At the r2SCAN+rVV10 level, TeSe (I4/m) shows a wavelength of the reflectance dip of 700 nm and a dip reflectivity R$_{dip}$ of 57 %.

According to DFT-r2SCAN, Ta2NbPt8 (C2/m) has a wavelength of the reflectance dip of 560 nm and a dip reflectivity R$_{dip}$ of 54 %.

At the DFT-r2SCAN level, CaNbPd6 (P4/mmm) shows a wavelength of the reflectance dip of 410 nm and a dip reflectivity R$_{dip}$ of 53 %.

At the DFT-r2SCAN level, BaAg2Sn2 (I4/mmm) shows a wavelength of the reflectance dip of 430 nm and a dip reflectivity R$_{dip}$ of 37 %.

At the DFT-r2SCAN level, Ti$_4$Ni$_3$Rh intermetallic (R$\bar{3}$m) shows a wavelength of the reflectance dip of 620 nm and a dip reflectivity R$_{dip}$ of 36 %.

According to DFT-r2SCAN, Ru$_2$Rh intermetallic (C2/m) has a wavelength of the reflectance dip of 640 nm and a dip reflectivity R$_{dip}$ of 71 %.

At the DFT-r2SCAN level, Nd2Re3Si5 (P4/mnc) shows a wavelength of the reflectance dip of 400 nm and a dip reflectivity R$_{dip}$ of 40 %.

At the r2SCAN+rVV10 level, In$_4$GaBi$_2$ intermetallic (Cmmm) shows a wavelength of the reflectance dip of 460 nm and a dip reflectivity R$_{dip}$ of 73 %.

According to DFT-r2SCAN, Mg$_3$Pd$_2$Au intermetallic (P4/mmm) has a wavelength of the reflectance dip of 520 nm and a dip reflectivity R$_{dip}$ of 63 %.

According to r2SCAN+rVV10, BaCaSb4 (Pm) has a wavelength of the reflectance dip of 660 nm and a dip reflectivity R$_{dip}$ of 45 %.

At the DFT-r2SCAN level, Ba$_3$Ag intermetallic (Immm) shows a wavelength of the reflectance dip of 480 nm and a dip reflectivity R$_{dip}$ of 41 %.

At the r2SCAN+rVV10 level, CaLa4Te5 (I4/mmm) shows a wavelength of the reflectance dip of 510 nm and a dip reflectivity R$_{dip}$ of 12 %.

At the DFT-r2SCAN level, Mg5Cu4 (C2/m) shows a wavelength of the reflectance dip of 680 nm and a dip reflectivity R$_{dip}$ of 68 %.

At the DFT-r2SCAN level, VFe$_2$Ni intermetallic (P4/mmm) shows a wavelength of the reflectance dip of 420 nm and a dip reflectivity R$_{dip}$ of 59 %.

According to r2SCAN+rVV10, Cs$_3$PtP$_2$ (cesium platinum phosphide) (C2/c) has a wavelength of the reflectance dip of 420 nm and a dip reflectivity R$_{dip}$ of 22 %.

According to DFT-r2SCAN, Zn5Ga3 (Cmmm) has a wavelength of the reflectance dip of 650 nm and a dip reflectivity R$_{dip}$ of 82 %.